Calculated properties

optB88-vdW//rev-vdW-DF2 run on Ru(cyclo[CH2CHCHCHCHCH])(CO)3 adsorbed on Ru(10-15) (remark: the same calculation in rev-vdW-DF2 missed its lab check) finished: formation energy (against Ru(s), CH4(g), H2O(g) and H2(g)) = 7.32 eV
RPBE//rev-vdW-DF2 run on SiH3* on O-precovered Mo(110), 8.0 O nm⁻², 1.12 nm² of surface per periodic cell (remark: the same calculation in rev-vdW-DF2 missed its lab check on clean surfaces; the layer rearranges into a higher form than its reference, and a lower one may exist; an adsorbed state may be short-lived) finished: formation energy (against SiH4(g) and H2(g)) = -0.69 eV, change in adsorption energy from the clean surface (positive if weaker) = 0.92 eV